Calculated properties

compound  symmetry  system  theory  remark  result
Rh4Ni  Immm  (001) surface, 19.7 Å film  WC  -  D(E) averaged from about 0.2 eV below to about 0.2 eV above E<sub>F</sub> 1.734 states/eV per atom
PtNiSb4  P2/m  (110) surface, 9.5 Å film  r2SCAN+rVV10  -  D(E) averaged from about 0.2 eV below to about 0.2 eV above E<sub>F</sub> 0.310 states/eV per atom
Zr<sub>3</sub>Ti<sub>2</sub>Zn (110)  P4/mmm  6.4-Å-thick slab  DFT (r2SCAN)  doubtful  D(E) averaged from about 0.2 eV below to about 0.2 eV above E<sub>F</sub> 1.392 states/eV per atom
LaRhNiP<sub>2</sub> (100)  P4/nmm  8.1-Å-thick slab  DFT (r2SCAN)  -  D(E) averaged from about 0.2 eV below to about 0.2 eV above E<sub>F</sub> 0.417 states/eV per atom
La<sub>4</sub>AuBr<sub>5</sub> (010)  C2/m  6.1-Å-thick slab  DFT (PBEsol)  -  D(E) averaged from about 0.2 eV below to about 0.2 eV above E<sub>F</sub> 0.833 states/eV per atom
Fe<sub>4</sub>ZnGa (110)  C2/m  10.5-Å-thick slab  BEEF-vdW  -  D(E) averaged from about 0.2 eV below to about 0.2 eV above E<sub>F</sub> 0.679 states/eV per atom; spin polarization near the Fermi level -35.64 %; largest atomic spin magnetic moment 2.675 μ_B
ZnNbF<sub>6</sub> (11-20)  P312  10.0-Å-thick slab  DFT (PBEsol)  -  D(E) averaged from about 0.2 eV below to about 0.2 eV above E<sub>F</sub> 1.205 states/eV per atom
Li<sub>3</sub>NdBi<sub>2</sub>  P-3m1  -  rMS-RPBEl  -  D(E) averaged from about 0.2 eV below to about 0.2 eV above E<sub>F</sub> 0.890 states/eV per atom; spin polarization near the Fermi level 92.90 %; largest atomic spin magnetic moment 2.865 μ_B